{"formula": "(100) AgIn2AsSe2 surface", "sg": "I-4m2, tetragonal", "case": "thickness t = 6.4 Å", "xc": "r2SCAN+D3(BJ)-ATM", "workfunction [eV]": 4.7}
{"formula": "In2GaP3", "sg": "Pmn21, orthorhombic", "case": "neutral phosphorus self-interstitial, supercell of 24 atoms", "xc": "DFT (r2SCAN)", "greatest distance moved by any host atom [angstrom]": 1.171}
{"formula": "Bi2STeI2", "sg": "Pm, monoclinic", "case": "two-dimensional structure, 2 ML", "xc": "rVV10", "remark": "doubtful", "ionisation energy [eV]": 6.3}
{"formula": "YFe4Ni8", "sg": "C2/m, monoclinic", "case": "neutral nickel-site vacancy (14-fold site), supercell of 26 atoms", "xc": "DFT (r2SCAN)", "mean outward displacement of first-shell atoms from the defect site [angstrom]": -0.006, "greatest distance moved by any host atom [angstrom]": 0.140}
{"formula": "Cu3Ge", "sg": "Pm-3m", "case": "(311) surface, 4.4 Å film", "xc": "DFT-PBEsol", "specific surface energy [J/m2]": 1.3}
{"formula": "(100) Ba2CdP2 surface", "sg": "Cmc21, orthorhombic", "case": "thickness t = 4.4 Å", "xc": "hybrid DFT (HSE06)", "calculated minimum direct energy gap [eV]": 1.520}
{"formula": "MgCd5Se2Te4", "sg": "P3m1", "case": "neutral Se vacancy (site 2 of 2), 36-atom cell", "xc": "hybrid DFT (HSE06)", "calculated max. energy gap near E_F [eV]": 1.521, "calculated E_gap (HOMO-LUMO) [eV]": 1.521}
{"formula": "Ge2SeTe", "sg": "Pmc21", "case": "sheet, 1 layer", "xc": "DFT (LDA)", "ionisation energy [eV]": 4.6}
{"formula": "CaIrAlGa5", "sg": "P4mm, tetragonal", "xc": "DFT-PBEsol", "E_f [eV per atom]": -0.4}
{"formula": "ordered Mg0.2Cd0.8O", "sg": "I4/mmm, tetragonal", "xc": "hybrid DFT (HSE06)", "lattice parameter a [angstrom]": 3.279, "lattice constant c [angstrom]": 23.12, "ρ [g/cc]": 7.400, "mean nearest-neighbor separation [angstrom]": 2.239, "shortest interatomic distance d_min [angstrom]": 2.137}
{"formula": "Bi3PS3", "sg": "P21/m, monoclinic", "case": "neutral bismuth-site vacancy (next to 3 P and 3 S), 28-atom host supercell, chemical potentials taken from the elemental phases", "xc": "r2SCAN-L", "remark": "doubtful: it includes the strain energy of another functional's geometry", "ΔE_f [eV]": 3.1}
{"formula": "Mg2CdZnO4", "sg": "Cmmm, orthorhombic", "xc": "DFT-PBEsol", "remark": "doubtful", "mean clamped-ion dielectric constant": 4.617, "n_avg (long-wavelength limit, mean over directions)": 2.149}
{"formula": "Zr2Ni3Sn2", "sg": "R3m", "case": "(11-20) surface, 4.3 Å film", "xc": "DFT (r2SCAN)", "mean nearest-neighbor separation [angstrom]": 2.525, "film thickness (nucleus to nucleus) [angstrom]": 2.654, "shortest interatomic distance d_min [angstrom]": 2.460}
{"formula": "Hf2TiS2Se4", "sg": "C2/m, monoclinic", "xc": "HSE06+D3", "calculated minimum direct energy gap [eV]": 0.988}
{"formula": "(10-10) Hf2AlB6 surface", "sg": "P6/mmm, hexagonal", "case": "thickness t = 4.6 Å", "xc": "DFT-PBEsol", "specific surface energy [J/m2]": 3.6}
{"formula": "(10-10) Y2Fe3Si surface", "sg": "P63/mmc, hexagonal", "case": "thickness t = 4.4 Å", "xc": "PBEsol+DMFT", "largest persistent d-electron local moment in the paramagnet [Bohr magnetons]": 2.322, "highest instantaneous on-site magnetic moment of the d electrons [Bohr magnetons]": 2.569}
{"formula": "Zr5RhZn4", "sg": "P4/mmm", "xc": "BEEF-vdW", "remark": "doubtful: it includes the strain energy of another functional's geometry", "E_f [eV per atom]": -0.4}
{"formula": "Sr2CaTaO6", "sg": "P21/c, monoclinic", "case": "yttrium on the calcium site, 1/4 substitution", "xc": "SevenNet-l3i5 (machine-learned potential)", "ΔE_sub [eV]": -3.7}
{"formula": "InGa2N2As", "sg": "Imm2, orthorhombic", "xc": "MACE-MPA-0 (machine-learned potential)", "remark": "doubtful: it relaxed to a cell whose proportions differ from the given one's by over 8%", "E_f [eV per atom]": -0.1}
{"formula": "(11-20) CaSn2Te3 surface", "sg": "P-3m1, trigonal", "case": "thickness t = 11.1 Å", "xc": "SOGGA", "ionisation energy [eV]": 4.2}
{"formula": "(110) KTlCl2 surface", "sg": "Fm-3m, cubic", "case": "thickness t = 10.6 Å", "xc": "WC", "electron affinity (EA) [eV]": 2.0}
{"formula": "(11-20) LaNiGe surface", "sg": "P63/mmc, hexagonal", "case": "thickness t = 4.1 Å", "xc": "r2SCAN+rVV10", "specific surface energy [J/m2]": 1.5}
{"formula": "SnSi4", "sg": "Imm2", "case": "Pb substituting for Sn, 1 in 10", "xc": "DFT (LDA)", "remark": "doubtful: it includes the strain energy of another functional's geometry", "ΔE_sub [eV]": 0.8}
{"formula": "hexagonal lanthanum oxysulphide", "case": "arsenic on the sulfur site, 25% As doping, +3% biaxial strain in the (0001) plane", "xc": "LDA (VWN)", "total spin moment per cell [Bohr magnetons]": 1, "largest atomic spin magnetic moment [Bohr magnetons]": 0.458}